DFT results

BEEF-vdW on rev-vdW-DF2 geometries gives an ordered monolayer of the phosphonic acid C6H7O3P (R-PO(OH)2 → RPO3H* + ½ H2, R = phenyl) on bare CoSi2(111), ending in a Si-Co-Si trilayer (3.28 molecules/nm², 2 per cell) (remark: not checked against measurements) a work function Φ of the uncoated substrate of 5.37 eV. r2SCAN+rVV10 on rev-vdW-DF2 geometries gives an ordered monolayer of the alkyne C6H10 (R-C≡CH → RCC* + ½ H2, R = butyl) on bare Ir(111) substrate (4.49 molecules/nm², 2 per cell) (remark: not checked against measurements) a work function Φ of the uncoated substrate of 5.64 eV. r2SCAN+rVV10 on rev-vdW-DF2 geometries gives an ordered monolayer of the thiol C6H5F9S (R-SH → RS* + ½ H2, R = 1H,1H,2H,2H-perfluorohexyl) on bare Al(111) substrate (2.42 molecules/nm², 1 per cell) (remark: not checked against measurements) a work function Φ of the uncoated substrate of 4.16 eV. r2SCAN+rVV10 on rev-vdW-DF2 geometries gives an ordered monolayer of the thiol C8H18S (R-SH → RS* + ½ H2, R = octyl) on bare tetragonal W2N(001), of the β-Mo2N type (3.64 molecules per nm², 2 per cell) (remark: not checked against measurements) a work function Φ of the uncoated substrate of 3.92 eV. optB88-vdW on rev-vdW-DF2 geometries gives an ordered monolayer of the carboxylic acid C13H26O2 (R-COOH → RCOO* + ½ H2, R = dodecyl) on bare Cu(110) substrate (4.46 molecules/nm², 2 per cell) (remark: not checked against measurements; noisy by about 0.05 eV) a work function Φ of the uncoated substrate of 4.77 eV. r2SCAN+rVV10 on rev-vdW-DF2 geometries predicts that an ordered monolayer of the amine C10H6F17N (R-NH2 → RNH2*, R = 1H,1H,2H,2H-perfluorodecyl) on bare Ti(0001) substrate (2.69 molecules/nm², 1 per cell) (remark: not checked against measurements; r2SCAN+rVV10's magnetism here may be an artefact) has a work function Φ of the uncoated substrate of 4.62 eV. optB88-vdW on rev-vdW-DF2 geometries predicts that an ordered monolayer of the phosphonic acid C8H19O3P (R-PO(OH)2 → RPO3H* + ½ H2, R = octyl) on bare Ru(10$\bar{1}$0) substrate (4.36 molecules/nm², 1 per cell) (remark: not checked against measurements; noisy by about 0.05 eV) has a work function Φ of the uncoated substrate of 5.05 eV. optB88-vdW on rev-vdW-DF2 geometries gives an ordered monolayer of the phosphonic acid C12H24F3O3P (R-PO(OH)2 → RPO3H* + ½ H2, R = 12,12,12-trifluorododecyl) on bare Ni(111) substrate (3.21 molecules/nm², 1 per cell) (remark: not checked against measurements; noisy by about 0.05 eV) a work function Φ of the uncoated substrate of 5.38 eV. optB88-vdW on rev-vdW-DF2 geometries gives an ordered monolayer of the carboxylic acid C5H10O2 (R-COOH → RCOO* + ½ H2, R = butyl) on clean TiC(100) (4.29 molecules/nm², 2 per cell) (remark: not checked against measurements; noisy by about 0.05 eV) a work function Φ of the uncoated substrate of 4.70 eV. optB88-vdW on rev-vdW-DF2 geometries predicts that an ordered monolayer of the alcohol C4H10O (R-OH → RO* + ½ H2, R = butyl) on bare Ag(111) substrate (5.56 molecules/nm², 2 per cell) (remark: not checked against measurements; noisy by about 0.05 eV) has a work function Φ of the uncoated substrate of 4.79 eV. BEEF-vdW on rev-vdW-DF2 geometries gives an ordered monolayer of the carboxylic acid C19H38O2 (R-COOH → RCOO* + ½ H2, R = octadecyl) on bare Nb(110) substrate (4.34 molecules/nm², 1 per cell) (remark: not checked against measurements) a work function Φ of the uncoated substrate of 4.68 eV. optB88-vdW on rev-vdW-DF2 geometries predicts that an ordered monolayer of the carboxylic acid C12H22O2 (R-COOH → RCOO* + ½ H2, R = undec-10-enyl) on bare Ta(110) (4.35 molecules per nm², 1 per cell) (remark: not checked against measurements; noisy by about 0.05 eV) has a work function Φ of the uncoated substrate of 4.99 eV. optB88-vdW on rev-vdW-DF2 geometries gives an ordered monolayer of the thiol C6H5F9S (R-SH → RS* + ½ H2, R = 1H,1H,2H,2H-perfluorohexyl) on bare TiN(100) (3.74 molecules per nm², 2 per cell) (remark: not checked against measurements; noisy by about 0.05 eV) a work function Φ of the uncoated substrate of 3.18 eV. optB88-vdW on rev-vdW-DF2 geometries gives an ordered monolayer of the thiol C18H38S (R-SH → RS* + H*, R = octadecyl, H* on a surface anion) on bare RuO2(110) (5.1 molecules per nm², 2 per cell) (remark: not checked against measurements; r2SCAN+rVV10's magnetism here may be an artefact; noisy by about 0.05 eV) a work function Φ of the uncoated substrate of 5.75 eV. BEEF-vdW on rev-vdW-DF2 geometries predicts that an ordered monolayer of the amine C6H7N (R-NH2 → RNH2*, R = phenyl) on bare Pd(111) substrate (4.36 molecules/nm², 2 per cell) (remark: not checked against measurements; r2SCAN+rVV10's magnetism here may be an artefact) has a work function Φ of the uncoated substrate of 5.47 eV.